Calculated properties

With B2GP-PLYP-D3(BJ)//ωB97X-D3(BJ), we obtain for the gas-phase dissociative ionization e⁻ + Ni(allyl)(hfac) → Ni(allyl) + hfac⁺ (rearranged) + 2 e⁻ (hfac: hexafluoroacetylacetonato) (remark: not checked against measurements) a reaction threshold energy from thermochemistry at 0 K of 15.07 eV. Calculations on the gas-phase dissociative ionization e⁻ + TiCp(NMe2) → TiCp + NMe2⁺ (rearranged) + 2 e⁻ with r2SCAN-D4//ωB97X-D3(BJ) (remark: not checked against measurements; a ground state's spin is unsure) yield a reaction threshold energy from thermochemistry at 0 K of 9.59 eV. With r2SCAN-D4//ωB97X-D3(BJ), we obtain for the gas-phase ion-pair formation e⁻ + Cr(CO)5(NCMe) → Cr(CO)4(NCMe)⁻ (rearranged) + CO⁺ + e⁻ (NCMe: acetonitrile) (remark: not checked against measurements) a reaction threshold energy from thermochemistry at 0 K of 13.97 eV. With CCSD(T)//ωB97X-D3(BJ), we obtain for GeCl$_3$(NH$_3$)⁺ formation from gas-phase GeCl$_4$(NH$_3$) (e⁻ + GeCl$_4$(NH$_3$) → GeCl$_3$(NH$_3$)⁺ + Cl + 2e⁻) (remark: not checked against measurements) a reaction threshold energy from thermochemistry at 0 K of 9.80 eV. With B2GP-PLYP-D3(BJ)//ωB97X-D3(BJ), we obtain for the gas-phase dissociative ionization e⁻ + LaEt3 → LaEt2 + C2H5⁺ + 2 e⁻ (remark: not checked against measurements) a reaction threshold energy from thermochemistry at 0 K of 10.77 eV. Calculations on the gas-phase dissociative ionization e⁻ + Ti(NH2)(NMe2)2 → Ti(NH2)(NMe2) + NMe2⁺ (rearranged) + 2 e⁻ with PBE0-D3(BJ)//ωB97X-D3(BJ) (remark: not checked against measurements; a structure keeps a stray imaginary mode) yield a reaction threshold energy from thermochemistry at 0 K of 9.33 eV. Calculations on the gas-phase dissociative ionization e⁻ + GaMe(Me-amd) → Ga(Me-amd)⁺ + CH3 + 2 e⁻ (Me-amd: N,N'-dimethylacetamidinato) with CCSD(T)//ωB97X-D3(BJ) (remark: not checked against measurements) yield a reaction threshold energy from thermochemistry at 0 K of 8.63 eV. Calculations on the gas-phase ion-pair formation e⁻ + TeCl(NHtBu) → Te(NHtBu)⁺ + Cl⁻ + e⁻ with PBE0-D3(BJ)//ωB97X-D3(BJ) (remark: not checked against measurements; a ground state's spin is unsure) yield a reaction threshold energy from thermochemistry at 0 K of 6.72 eV. Calculations on the gas-phase dissociative ionization e⁻ + NiF(iPr-amd) → NiF + iPr-amd⁺ (rearranged) + 2 e⁻ (iPr-amd: N,N'-diisopropylacetamidinato) with B2GP-PLYP-D3(BJ)//ωB97X-D3(BJ) (remark: not checked against measurements) yield a reaction threshold energy from thermochemistry at 0 K of 9.07 eV. Calculations on the gas-phase dissociative electron attachment e⁻ + As(NEt2)2(OH) → As(NEt2)2⁻ + OH with r2SCAN-D4//ωB97X-D3(BJ) (remark: not checked against measurements) yield a reaction threshold energy from thermochemistry at 0 K of 2.67 eV. Calculations on the gas-phase dissociative electron attachment e⁻ + AsMe2(NHtBu) → AsMe2⁻ + NHtBu with ωB97M-V//ωB97X-D3(BJ) (remark: not checked against measurements) yield a reaction threshold energy from thermochemistry at 0 K of 2.08 eV. With CCSD(T)//ωB97X-D3(BJ), we obtain for the gas-phase dissociative ionization e⁻ + ZnEt2(NH3) → ZnEt(NH3) + C2H5⁺ + 2 e⁻ (remark: not checked against measurements) a reaction threshold energy from thermochemistry at 0 K of 11.09 eV. With ωB97M-V//ωB97X-D3(BJ), we obtain for the gas-phase ion-pair formation e⁻ + TeH(OtBu) → Te(OtBu)⁺ + H⁻ + e⁻ (remark: not checked against measurements) a reaction threshold energy from thermochemistry at 0 K of 9.77 eV. Calculations on the gas-phase dissociative electron attachment e⁻ + SiCl(NMe2)2 → SiCl(NMe2)⁻ + NMe2 with CCSD(T)//ωB97X-D3(BJ) (remark: not checked against measurements) yield a reaction threshold energy from thermochemistry at 0 K of 1.75 eV. Calculations on the gas-phase dissociative ionization e⁻ + InMe2(tBu) → InMe(tBu)⁺ + CH3 + 2 e⁻ with CCSD(T)//ωB97X-D3(BJ) (remark: not checked against measurements) yield a reaction threshold energy from thermochemistry at 0 K of 8.32 eV. Calculations on the gas-phase dissociative ionization e⁻ + ScCl2(OSiMe3) → ScCl2⁺ + OSiMe3 + 2 e⁻ with r2SCAN-D4//ωB97X-D3(BJ) (remark: not checked against measurements) yield a reaction threshold energy from thermochemistry at 0 K of 12.69 eV. With ωB97M-V//ωB97X-D3(BJ), we obtain for the gas-phase dissociative electron attachment e⁻ + LaH(NEtMe)2 → La(NEtMe)2⁻ + H (remark: not checked against measurements) a reaction threshold energy from thermochemistry at 0 K of 2.44 eV. With r2SCAN-D4//ωB97X-D3(BJ), we obtain for the gas-phase dissociative ionization e⁻ + Hf(NMe2)2(OH) → Hf(NMe2)(OH) + NMe2⁺ (rearranged) + 2 e⁻ (remark: not checked against measurements) a reaction threshold energy from thermochemistry at 0 K of 9.99 eV. With B2GP-PLYP-D3(BJ)//ωB97X-D3(BJ), we obtain for the gas-phase dissociative ionization e⁻ + S(NEtMe)2 → S(NEtMe)⁺ + NEtMe + 2 e⁻ (remark: not checked against measurements) a reaction threshold energy from thermochemistry at 0 K of 9.50 eV. Calculations on the gas-phase dissociative electron attachment e⁻ + GeMe3(iPr) → GeMe3 + iPr⁻ with CCSD(T)//ωB97X-D3(BJ) (remark: not checked against measurements) yield a reaction threshold energy from thermochemistry at 0 K of 3.48 eV. With ωB97M-V//ωB97X-D3(BJ), we obtain for the gas-phase dissociative ionization e⁻ + Co(NH2)(cod) → Co(cod) + NH2⁺ + 2 e⁻ (cod: 1,5-cyclooctadiene) (remark: not checked against measurements; spin-contaminated) a reaction threshold energy from thermochemistry at 0 K of 14.44 eV. Calculations on the gas-phase dissociative electron attachment e⁻ + NbPhF4 → NbPhF3 + F⁻ with PBE0-D3(BJ)//ωB97X-D3(BJ) (remark: not checked against measurements) yield a reaction threshold energy from thermochemistry at 0 K of 2.02 eV. With PBE0-D3(BJ)//ωB97X-D3(BJ), we obtain for the gas-phase dissociative electron attachment e⁻ + NbCl4(OSiMe3) → NbCl4 + OSiMe3⁻ (remark: not checked against measurements) a reaction threshold energy from thermochemistry at 0 K of 1.23 eV. Calculations on the gas-phase dissociative electron attachment e⁻ + MnCp(CO)2(NH3) → MnCp(CO)(NH3)⁻ (as loosely held pieces) + CO with B2GP-PLYP-D3(BJ)//ωB97X-D3(BJ) (remark: not checked against measurements; the double hybrid and the other functionals disagree) yield a reaction threshold energy from thermochemistry at 0 K of 2.72 eV.